Calculated properties

crystal	case	functional	remark	result
Cl diffusion along the coincidence interface of Ru(0001) with Si-terminated 3C-SiC(111)	lattices matched 4:3 by surface cells, in-plane rotation 30°, SiC lattice strained to fit by 1.4% and 1.4%	RPBE	the same calculation in r2SCAN missed its lab check; an idealized interface	energy of the substitutional Cl above the most stable state of Cl there 0.00 eV; energy of the pair of substitutional Cl and a vacancy on Ru sites above the most stable state of Cl there 0.34 eV; energy of the Cl interstitial or interstitialcy above the most stable state of Cl there 2.00 eV
chlorine grain boundary diffusion in fcc rhodium at the Σ9 (114)[1-10] symmetric tilt GB	-	RPBE	the same calculation in r2SCAN missed its lab check	energy of the substitutional Cl above the most stable state of Cl there 0.00 eV; energy of the pair of substitutional Cl and a vacancy on Rh sites above the most stable state of Cl there 0.40 eV; energy of the Cl interstitial or interstitialcy above the most stable state of Cl there 0.89 eV